DFT results

TiPt3 on a 6H-SiC(0001) substrate | r2SCAN with HSE06 band edges (remark: this method failed its lab check) | electron barrier: 1.73 eV | hole barrier: 1.18 eV
TiSi on AlN(0001) | r2SCAN with HSE06 band edges (remark: this method failed its lab check) | electron barrier: 2.33 eV | hole barrier: 3.27 eV
Ni(111)/LiYF4(112) (scheelite structure) interface | r2SCAN+rVV10 with HSE06 band edges | electron barrier: 4.10 eV
trigonal NiTe2(0001)/orthorhombic Cu2CdSiSe4(010) | r2SCAN+rVV10 with HSE06 band edges (remark: this method failed a lab check: a barrier's change between two metals on one substrate) | electron barrier: 0.75 eV | hole barrier: 0.82 eV
trigonal HfTe2(0001)/tetragonal CdGeAs2(110) | r2SCAN+rVV10 with HSE06 band edges (remark: this method failed a lab check: a barrier's change between two metals on one substrate) | electron barrier: 0.22 eV | hole barrier: 0.23 eV
YCu2 on AlP(001) | r2SCAN with HSE06 band edges (remark: this method failed its lab check) | electron barrier: 0.07 eV | hole barrier: 2.19 eV
NiZn on a c-BN(001) substrate | r2SCAN with HSE06 band edges (remark: this method failed its lab check) | electron barrier: 3.69 eV | hole barrier: 2.09 eV
YSi on an AlGaAs2(110) substrate | r2SCAN with HSE06 band edges (remark: this method failed a lab check: a barrier's change between two contacts on one III–V crystal; this method failed a lab check: a barrier's change between two nitrides or other such compounds on Si or Ge) | electron barrier: 0.86 eV | hole barrier: 0.88 eV
P4/mmm FePt(001) on Fm-3m CrN(100) | r2SCAN+rVV10 with HSE06 band edges (remark: this method failed a lab check: a barrier's change between two metals on one substrate) | electron barrier: 0.38 eV | hole barrier: 1.24 eV
hexagonal Ti5Si3(10-11)/orthorhombic Bi2Al4O9(001) | r2SCAN+rVV10 with HSE06 band edges (remark: this method failed a lab check: a barrier's change between two metals on one substrate) | electron barrier: 1.02 eV | hole barrier: 2.84 eV
orthorhombic Pd7Se4(100)/tetragonal SnO(001) | r2SCAN+rVV10 with HSE06 band edges (remark: this method failed a lab check: a barrier's change between two metals on one substrate) | electron barrier: -0.08 eV | hole barrier: 0.32 eV
orthorhombic NiSi(001)/cubic YN(100) | r2SCAN+rVV10 with HSE06 band edges (remark: this method failed a lab check: a barrier's change between two metals on one substrate) | electron barrier: -0.38 eV | hole barrier: 1.44 eV